F-43m AlSb(110) on F-43m SiC(110)
functional: r2SCAN+rVV10
interfacial work of separation: 1.73 J/m^2
shortest nearest-neighbor distance across the interface: 2.02 angstrom
interface dipole (ID): -0.186 eV